DFT results

[r²SCAN with semicore states] InGaZnO4 (amorphous), Zn atom (bonded to 4 O at 1.92 to 2.08 Å), defect-free, melt-quenched sample 3 (remark: such values missed their lab check; a learned potential made the glass): electric quadrupole interaction constant C_Q(⁶⁷Zn) = 25.2 MHz